{"compound": "In4Al4P4Sb3As", "space_group": "Cm", "method": "DFT (PBE)", "remark": "doubtful: it includes the strain energy of another functional's geometry", "alloy formation enthalpy from the Pm parent compounds InAlPAs and InAlPSb [meV/atom]": -1.169}